| compound | theory | remark | interfacial work of separation [J m-2] |
|---|---|---|---|
| P63mc MoN(10-10) on R-3m CaCN2(01-12) | r²SCAN+rVV10 | this method failed a lab check: work of separation | 1.49 |